DFT results

With PBEsol, we obtain for Co6ScZr5 [Immm] (spin polarization neglected) an average volume per atom of 15 A^3/atom. Calculations on Au2FeIn [Pmmm] with r2SCAN yield a magnetization M of 0.0 Bohr magnetons per atom. With PBEsol, we obtain for Ge2Si7Sn5 [R3m] (at 3 GPa) a calculated band-gap energy of 0.0 eV. Calculations on α-O [C2/m] with mBJ (remark: doubtful) yield a conduction-band effective mass of 3.99 m_e. With PBEsol, we obtain for FeNi2Ti [I4/mmm] an average volume per atom of 12 A^3/atom. With HSE06, we obtain for Hf3Si3N8 [C2] a formation energy of -1.3 eV atom⁻¹. With SevenNet-0 (machine-learned potential), we obtain for TiCo2Ni [I-4m2] a formation energy of -0.3 eV atom⁻¹. Calculations on Ag3Cu4 [I4/mmm] with EAM (force field) (remark: doubtful: it relaxed to a cell whose proportions differ from the given one's by over 8%) yield a c44 of 61.10 GPa, a νH of 0.373, an isotropic aggregate VP of 4.226 km s⁻¹, an isotropic aggregate VS of 1.899 km s⁻¹ and an elastic Debye temperature θD of 264.4 K. Calculations on Ta8Ru3Zn [P4/mmm] with LDA yield a DOS near EF (about ±0.4 eV) of 0.764 states/eV per atom. With PET-OMat-S (machine-learned potential), we obtain for Co2Ni8Rh [C2/m] ((010)-plane biaxial strain: -2.4%, cell clamped out of plane) a strain energy of 17.52 meV per atom and an avg. in-plane stress (+ = tension) of -11.13 GPa. With HLE17, we obtain for C8H2Cl4O4 [C2/m] (at 4.5 GPa) a calculated lowest direct bandgap of 3.717 eV. With r2SCAN, we obtain for MnSb3Zr5 [P6_3/mcm] (antiferromagnetic order between adjacent (0001) planes) a calculated band-gap energy of 0.0 eV. Calculations on PdSn3 [Cmce] (under biaxial strain of +1% in the (001) plane) with OFR2 yield a DOS near EF (about ±0.4 eV) of 0.385 states/eV per atom. Calculations on Mg2Pd3Pt [Cmmm] (under biaxial strain of +2.25% in the (001) plane) with PET-OMat-S (machine-learned potential) yield an average volume per atom of 16 A^3/atom. Calculations on CsCl-type CsBr [Pm-3m] (-2.4% biaxial strain in the (110) plane, other dimensions held) with PBEsol yield a conduction-band effective mass of 0.30 m_e. Calculations on C6NbSi3Ti2 [P3m1] with r2SCAN+rVV10 yield a reflectance R at λ = 589 nm of 37.18 %, a refractive index at 589 nm of 3.903, an optical constant k at λ = 589 nm of 0.901, a refractive index at 193 nm of 1.730 and an optical constant k at λ = 193 nm of 1.776. Calculations on AsCaIn2 [P4/mmm] with HSE06 yield a bulk modulus B0 of 42 GPa. Calculations on S4Te2Ti3 [P-3m1] with HSE06+D3(BJ) yield a calculated band-gap energy of 0.0 eV. Calculations on ordered CsLaTe0.5Se1.5 [P3m1] with HSE06 yield a calculated lowest direct bandgap of 2.851 eV and a hole conductivity effective mass (directional harmonic mean) of 0.685 m_e. With HSE06, we obtain for BaCaLaSrTe4 [P2/m] a calculated band-gap energy of 0.0 eV. With HISS, we obtain for CoCuNb4W2 [R-3m] an average volume per atom of 16 A^3/atom. Calculations on As3B4P [P-43m] with PBEsol yield a calculated lowest direct bandgap of 1.129 eV. Calculations on As2In6N3P [P3m1] with LDA yield a DOS near EF (about ±0.4 eV) of 0.124 states/eV per atom. Calculations on Gd2Au2In [P4/mbm] with PBEsol yield an average volume per atom of 23 A^3/atom.